Calculated properties

pristine α-Al2O3(0001), band of the symmetric N-C stretch of CH3 bonded to N (mixed with the rock of CH3 bonded to N; one mode per cell) at the reacting site after the step SiMe3(NMe2) → SiMe3* + NMe2*, 1.4 nm² per periodic cell; r2SCAN+rVV10 (remark: other bonds also changed, which the equation doesn't show; the product may have lower forms); share of the named motion in the band 70 %
hydroxylated m-HfO2(-111) surface (OH coverage: 2.3 nm⁻² terminal, 2.3 nm⁻² bridging), band of the Hf-F stretch of F bonded to Hf and Mo (mixed with the skeletal bend at Mo bonded to five F and two O; Hf-O stretch of OH bonded to two Hf; the lower in wavenumber of 2 such; one mode per cell) at the reacting site before the step O-MoF5* + H2O → O-MoF4(OH)* + HF (earlier: MoF6 binds at O-H and loses F as HF), 1.3 nm² per periodic cell; r2SCAN+rVV10 (remark: other bonds also changed, which the equation doesn't show; less sure, as it couples to atoms that were held); share of the named motion in the band 39 %
a-InGaZnO4 with 6.9 surface OH sites per nm², band of the antisymmetric deformation of SiH3 bonded to O (mixed with the bend of OH bonded to Ga and In; the higher in wavenumber of 2 such; one mode per cell) at the reacting site after the step O-H* + SiH3(NiPr2) → O-SiH3* + HNiPr2, 1.2 nm² per periodic cell; r2SCAN+rVV10 (remark: one small patch, and a learned potential made the glass; the product may have lower forms); share of the named motion in the band 53 %
Q³ α-cristobalite SiO2(101) surface (4.9 SiOH nm⁻²), band of the bend of OH bonded to Ru and Si (mixed with the Si-O stretch of O bonded to Ru and Si; one mode per cell) at the reacting site after the step O-Ru(EtCp)* + N2H4 → O-Ru(NHNH2)* + EtCpH (earlier: Ru(EtCp)(dmpd) binds at O-H and loses dmpd as Hdmpd; dmpd = 2,4-dimethylpentadienyl), 1.6 nm² per periodic cell; r2SCAN+rVV10 (remark: the product may have lower forms); share of the named motion in the band 51 %
(0001)-oriented β-Si3N4 with 6.0 NH2 and 6.0 NH surface species per nm², band of the Si-N stretch of NH2 bonded to Hf and Si (mixed with the motion of the slab's own bonds; symmetric Si-N stretch of N bonded to Hf and two Si; 5 modes per cell) at the reacting site after the step N-HfCl2(NH2)* + NH3 → N-HfCl(NH2)2* + HCl (earlier: HfCl4 binds at N-H and loses Cl as HCl, then NH3 replaces the grafted group's Cl with NH2, releasing HCl), 1.5 nm² per periodic cell; r2SCAN+rVV10 (remark: the product may have lower forms; less sure, as it couples to atoms that were held); share of the named motion in the band 50 %
Co(0001) (clean), band of the rock of CH3 bonded to C (mixed with the C-C stretch of CH3 bonded to C; one mode per cell) at the reacting site after the step EtSH → SEt* + H* (EtSH dissociates at a bond to H), 0.8 nm² per periodic cell; r2SCAN+rVV10 (remark: the product may have lower forms); share of the named motion in the band 49 %
Ir(111) (clean), band of the scissor of CH2 bonded to C and Zn (one mode per cell) at the reacting site before the step ZnEt* → Zn* + Et* (earlier: ZnEt2 dissociates at its bond to Et), 1.0 nm² per periodic cell; r2SCAN+rVV10 (remark: noisy force constants); share of the named motion in the band 77 %